Simulation summary

[r²SCAN+rVV10] NiSe(0001) surface (No. 176), slab thickness = 3.7 Å: ionisation energy = 5.23 eV
[DFT (r2SCAN)] ZnHg5SeTe5 (No. 1), S-on-Te substitution (site 2 of 5), site fraction 1/15: a-axis length = 4.506 Å, cell length b = 9.033 Å, cell parameter along the c axis = 10.15 Å, doped-site bond distance d_avg, averaged over the 4 nearest neighbours = 2.593 Å, relative change in volume per atom = -1.722 %
[rVV10] HfS2 (No. 166), 2D sheet, 3 monolayers: harmonic average of the effective mass of holes over crystal directions = 0.295 m₀
[DFT (r2SCAN)] beta-AlAgO2, Zn-on-Al substitution, site fraction 1/8: a-axis length = 5.432 Å, cell length b = 6.974 Å, cell parameter along the c axis = 5.413 Å, doped-site bond distance d_avg, averaged over the 4 nearest neighbours = 1.941 Å, relative change in volume per atom = 0.663 %
[MACE-MPA-0 (machine-learned potential)] CeOBiS2(101) surface (No. 129), slab thickness = 7.8 Å: surface energy γ = 0.59 J/m2
[DFT (LDA)] Pd4MgSr2Sb3 (No. 115), neutral vacancy on the Pd sublattice (site 1 of 3), 30 atoms/cell: mean density of states in a window of roughly ±0.4 eV centred on E_F = 0.445 states/eV per atom
[DFT (r2SCAN)] ordered InP0.5Sb0.5 (No. 2), Ge-on-P substitution (6-fold site), site fraction 1/9: mean density of states in a window of roughly ±0.4 eV centred on E_F = 0.282 states/eV per atom
[MACE-MPA-0 (machine-learned potential)] WNbSi3C5 (No. 156), neutral C-on-Si antisite (site 2 of 3), 40-atom supercell, elemental reference states: E_form = 4.17 eV
[DFT (r2SCAN)] ZnGaInO4 (No. 160), Rh-on-In substitution, site fraction 1/4: computed largest energy gap near the Fermi level = 1.228 eV, computed E_gap (HOMO-LUMO) = 1.228 eV; vs measured: undoped ZnGaInO4 (R-3m): band gap = 3.5 eV (single crystal)
[rVV10] SnSSe (No. 15): average electron effective mass = 0.31 m₀
[vdW-DF-cx] InPt2Mg (No. 123), Ag-on-Pt substitution, site fraction 1/16: mean density of states in a window of roughly ±0.4 eV centred on E_F = 0.346 states/eV per atom
[rVV10] MoTaS3Se (No. 156), neutral vacancy on the Mo sublattice (next to 3 S and 3 Se), 36 atoms/cell: mean density of states in a window of roughly ±0.4 eV centred on E_F = 0.545 states/eV per atom
[r²SCAN+SOC] BiPdMg4 (No. 15), neutral vacancy on the Mg sublattice (4-fold site), 24 atoms/cell: mean density of states in a window of roughly ±0.4 eV centred on E_F = 0.328 states/eV per atom
[DFT (r2SCAN)] RhLaSr2(11-20) surface (No. 160), slab thickness = 4.1 Å (remark: doubtful: the cells may differ in a second way, such as a distortion that only some of them made, so their differences needn't come from the stated change): average nearest-neighbor distance = 2.837 Å, film thickness t from the outermost nuclear positions = 3.781 Å, shortest interatomic distance d_min = 2.626 Å
[hybrid DFT (HSE06)] AlBa3Sb2O9 (No. 164), N-on-O substitution (next to 2 Sb), site fraction 1/18: substitutional energy = 3.21 eV
[hybrid DFT (HSE06)] Ir2Sc2O7 (No. 227): mean density of states in a window of roughly ±0.4 eV centred on E_F = 0.370 states/eV per atom
[r²SCAN+rVV10] Pt3Co4(001) surface (No. 139), slab thickness = 12.5 Å: mean density of states in a window of roughly ±0.2 eV centred on E_F = 0.948 states/eV per atom, spin polarization near the Fermi level = -67.31 %, maximum spin magnetic moment on a single atom = 2.123 Bohr magnetons
[PET-MAD-S 1.6 (machine-learned potential)] SrAg2GeS4 (I222), (001) surface, 11.4 Å film: surface energy γ = 0.37 J/m2
[HISS] PtSrO3 (No. 148): computed electronic band gap = 4.05 eV
[HISS] Sc4CS3 (No. 139): mean density of states in a window of roughly ±0.2 eV centred on E_F = 0.293 states/eV per atom
[MACE-MPA-0 (machine-learned potential)] Mo2WTaN4 (No. 5), neutral vacancy on the Mo sublattice (site 1 of 2), 24-atom supercell, elemental reference states: E_form = 0.32 eV
[N12] GaAuCa2 (No. 225), neutral interstitial He, 32 atoms/cell: mean density of states in a window of roughly ±0.4 eV centred on E_F = 0.583 states/eV per atom
[DFT (r2SCAN)] Ti2WC2 (R3m): mean density of states in a window of roughly ±0.4 eV centred on E_F = 0.275 states/eV per atom
[MACE-MPA-0 (machine-learned potential)] CaAu2Al (R-3m): mean atomic volume = 21.7 Å3/atom